First-principles data

K₄H₃F (#221), neutral V_H center, 32-atom host supercell, chemical potentials taken from the elemental phases | r2SCAN | E_form 1.21 eV
beryllium copper chloride BeCu₂Cl₄ (#121), neutral Be_Cu center, 35-atom host supercell, chemical potentials taken from the elemental phases | MACE-MPA-0 (machine-learned potential) | E_form -0.76 eV
palladium platinum nickel germanide Pd₄PtNiGe₃ (#1), neutral V_Ge center (site 1 of 3), 27-atom host supercell, chemical potentials taken from the elemental phases | r2SCAN+SOC (remark: doubtful: it includes the strain energy of another functional's geometry) | E_form 2.29 eV
GaAlBN₃ (#36), neutral Al_B center, 24-atom host supercell, chemical potentials taken from the elemental phases | HSE06 | E_form -0.96 eV
In₃Ga₃STe₅, neutral V_Ga center (next to 1 In and 3 Te) in a sheet, 60-atom host supercell, chemical potentials taken from the elemental phases | HSE06 | E_form 2.62 eV
lithium palladium bromide Li₂PdBr₆ (#162), neutral Hᵢ center, 27-atom host supercell, chemical potentials taken from the elemental phases | r2SCAN+D3(BJ) (remark: doubtful) | E_form 0.25 eV
GaBAs₂ (#42), neutral Cuᵢ center, 32-atom host supercell, chemical potentials taken from the elemental phases | SCAN (remark: doubtful: it includes the strain energy of another functional's geometry) | E_form 2.47 eV
yttrium scandium indium nitride YSc₄InN₆ (#6), neutral V_N center (next to 1 In and 5 Sc), 24-atom host supercell, chemical potentials taken from the elemental phases | LAK (remark: doubtful: it includes the strain energy of another functional's geometry) | E_form 3.58 eV